Computed values

| Crystal | Space group | System | Functional | Remark | Substitution energy E_sub [eV] |
|---|---|---|---|---|---|
| GeSi5 | C2/m | P substituting for Si (site 2 of 5), 1 in 30 | PBE | doubtful: it includes the strain energy of another functional's geometry | 0.2 |
| IrRhAl4 | I4/mmm | Li substituting for Rh, 1 in 4 | MACE-MPA-0 (machine-learned potential) | - | 2.4 |